First-principles data

When TiMo2Se2Te4 [P3m1] is calculated with HSE06 hybrid DFT, the calculated gap between filled and empty levels is 0.038 eV.
We ran r2SCAN+SOC on a neutral Mo vacancy (site 3 of 3) in WMo3SSe7 [Pm] (24-atom cell) and found that its calculated gap between filled and empty levels is 0.000 eV.